First-principles data

formula & space group & theory & remark & alloy formation enthalpy from the Pnma parent compounds CsPbBr$_{3}$ and CsPbI$_{3}$ [meV atom⁻¹] \\
\hline
monoclinic Cs$_{4}$Pb$_{4}$I$_{9}$Br$_{3}$ & Pm, monoclinic & HSE12s & doubtful: it includes the strain energy of another functional's geometry & 8.575 \\